Computed values

α-cristobalite SiO2(101) with 4.9 single silanols per nm², reaction O-H* + Ti(C5Me5)(OMe)3 → O-Ti(C5Me5)(OMe)2* + MeOH (first ligand exchange), 1.63 nm² cell / r²SCAN+rVV10 / saddle-point distance R(H···O) of the bond formed in the reaction: 1.17 Å / saddle-point distance R(Ti···O) of the bond formed in the reaction: 2.26 Å / TS bond length of the scissile O-H bond: 1.23 Å / TS bond length of the scissile Ti-O bond: 2.10 Å / saddle-point imaginary-mode frequency (lower bound): 566 cm⁻¹